Calculated properties

At the PBEsol level, the Zn-doped Σ17(530)[001] symmetric tilt grain boundary in bcc Mo (number of solute atoms per unit GB area = 1.15 nm⁻²) (remark: the same calculation in r2SCAN missed its lab check) shows a segregation energy from its most stable site in bulk Mo (negative if bound) (most stable site) of -0.43 eV.